DFT results

* ZnTlGaSe2Te2 (C2): DFT (LDA) (remark: doubtful: the gap is so narrow that the bands may be inverted) effective mass of electrons 0.17 m₀
* In3Al2P5 (R3m), -1% biaxial strain in the (11-20) plane: DFT-PBEsol effective mass of electrons 0.38 m₀
* C6H2Al2Cl2O4 (P-1, #2): rVV10 (remark: doubtful: two programs disagree under rVV10) effective mass of electrons 2.29 m₀
* C8H4N2S2 (P21/c, #14), 3 GPa: r2SCAN+D3(BJ) (remark: doubtful) effective mass of electrons 3.72 m₀
* yttrium oxytelluride (I4/mmm, #139), under biaxial strain of +2% in the (110) plane, other dimensions fixed: optB88-vdW (remark: doubtful) effective mass of electrons 1.82 m₀
* MgScNO (Pbcm), at 3 GPa: TASK effective mass of electrons 0.69 m₀
* barium hafnium tin oxide Ba6HfSn3O14 (Amm2, #38): DFT-PBEsol effective mass of electrons 0.45 m₀
* Li2GeBr4 (I4/mmm, #139): DFT-r2SCAN effective mass of electrons 0.18 m₀
* NaSrHfNbO6 (F-43m, #216), under biaxial strain of +3% in the (001) plane: LAK effective mass of electrons 0.62 m₀
* MgMoN2 (P63/mmc): GLLB-SC effective mass of electrons 0.58 m₀
* lead tetroxide (Pbam, #55), under biaxial strain of +0.5% in the (001) plane: DFT-PBEsol effective mass of electrons 0.56 m₀
* alpha-quartz germanium oxide, -3% uniaxial deformation along [0001]: DFT-r2SCAN effective mass of electrons 0.41 m₀
* PbMg2Se2Te (Immm, #71), +0.75% uniaxial deformation along [001]: DFT-HSE06 effective mass of electrons 0.30 m₀
* Ga5As2P3 (I-4m2, #119): DFT-PBEsol effective mass of electrons 0.08 m₀
* nickel monoxide (R-3m, #166), -0.75% uniaxial deformation along [1-100]: DFT-PBEsol (remark: doubtful) effective mass of electrons 0.90 m₀
* wurtzite ZnO (P63mc), +0.75% shear strain between [11-20] and [1-100]: DFT-HSE06 effective mass of electrons 0.24 m₀; vs lab value: unstrained ZnO (wurtzite, P63mc): electron mass 0.28 m_e (isotropic)
* C8H7BrO2 (P-1): DFT (LDA) (remark: doubtful) effective mass of electrons 5.82 m₀
* Ruddlesden-Popper strontium orthotitanate, sheared by +1.5% between the [110] and [001] axes: SCAN (remark: doubtful) effective mass of electrons 0.65 m₀
* KAg2PCl6 (R3), +3% biaxial strain in the (0001) plane, other dimensions held: DFT-r2SCAN (remark: doubtful) effective mass of electrons 1.76 m₀
* MgZnMo2O8 (P2), +1.5% shear strain between [010] and [001]: DFT-PBEsol effective mass of electrons 1.41 m₀
* rubidium lithium copper phosphide RbLiCuP (P21/m, #11): DFT-r2SCAN effective mass of electrons 0.33 m₀
* In2AlPAs2 (P3m1, #156), 1.5 GPa: DFT-r2SCAN effective mass of electrons 0.08 m₀
* CsAsCl6 (F-43m, #216), using the CsVCl6 cell parameters: DFT-r2SCAN effective mass of electrons 0.71 m₀
* YBO2Se (Cmc21, #36), -1.2% uniaxial deformation along [010]: DFT-PBEsol effective mass of electrons 1.17 m₀